Formula, Space group, Case, Method, Length of the most stretched Al–N bond at 21.9% tensile strain [Å]
AlN, P6₃mc, "wurtzite structure, in tension along [10-11], other stresses relaxed", r2SCAN meta-GGA, 2.354